DFT results

Hf4NiIr (space group I422, no. 97)
functional: DFT (r2SCAN)
density: 14.23 g/cm^3
energy relative to competing phases: 44 meV atom⁻¹
cohesive energy per atom: 6.73 eV atom⁻¹
total density of states (TDOS) at E_F: 1.24 per eV per atom

K4SrI6 (space group R-3c)
functional: r2SCAN+rVV10
density: 3.53 g/cm^3
energy relative to competing phases: 29 meV atom⁻¹
cohesive energy per atom: 3.04 eV atom⁻¹

La5Ru2 (space group C2/c, no. 15)
functional: DFT (r2SCAN)
density: 7.06 g/cm^3
energy relative to competing phases: 6 meV atom⁻¹
cohesive energy per atom: 4.89 eV atom⁻¹
total density of states (TDOS) at E_F: 0.95 per eV per atom

CaPt3Cu2 (space group P6/mmm, no. 191)
functional: DFT (r2SCAN)
density: 12.32 g/cm^3
energy relative to competing phases: 34 meV atom⁻¹
cohesive energy per atom: 5.05 eV atom⁻¹
total density of states (TDOS) at E_F: 0.46 per eV per atom